Simulation summary

According to HSE06 hybrid DFT, barium selenate (space group Pnma) has a calculated band gap of 6.2 eV.
According to r2SCAN meta-GGA, sodium trivanadate (space group P2₁/m) has a calculated band gap of 1.9 eV.